Simulation summary

PBEsol predicts that K2AgNbO4 [I-4, no. 82] has a C33 of 41.06 GPa, a C44 of 14.15 GPa, a VRH Poisson's ratio of 0.405, a v_L (polycrystal) of 3.829 km/s, a shear sound speed (polycrystalline) of 1.530 km/s and a θ_D from the mean sound velocity of 193.8 K.
HSE12s gives Ni2CuIn3 [P-3m1, no. 164] a C33 of 187.8 GPa, a C44 of 41.04 GPa, a VRH Poisson's ratio of 0.332, a v_L (polycrystal) of 4.334 km/s, a shear sound speed (polycrystalline) of 2.174 km/s and a θ_D from the mean sound velocity of 290.7 K.
HSEsol predicts that LaHfAs [P4/nmm, no. 129] has a C33 of 152.3 GPa, a C44 of 33.03 GPa, a VRH Poisson's ratio of 0.300, a v_L (polycrystal) of 3.986 km/s, a shear sound speed (polycrystalline) of 2.130 km/s and a θ_D from the mean sound velocity of 246.4 K.
PBEsol gives SrTiN2 [R-3m, no. 166] a C33 of 408.6 GPa, a C44 of 123.2 GPa, a VRH Poisson's ratio of 0.219, a v_L (polycrystal) of 7.828 km/s, a shear sound speed (polycrystalline) of 4.695 km/s and a θ_D from the mean sound velocity of 666.0 K.